[v2-sregTM] Zr6Sn2O in P-3m1, no. 164: DOS near EF (about ±0.2 eV) = 0.859 states/eV per atom
[PBEsol] ordered KMgSb0.5P0.5 in P4mm, no. 99, m/n superlattice, m = 1, n = 1 (remark: doubtful): relative permittivity εr (electronic contribution, averaged over directions) = 7.077, lattice thermal conductivity (κxx + κyy + κzz)/3 at 300 K = 2.421 W m⁻¹ K⁻¹, κL perpendicular to c at 300 K = 3.035 W m⁻¹ K⁻¹, phonon thermal conductivity along the c-axis at 300 K = 1.193 W m⁻¹ K⁻¹, directionally averaged lattice thermal conductivity at 300 K without isotope scattering = 2.449 W m⁻¹ K⁻¹, direction-averaged n(0) = 2.660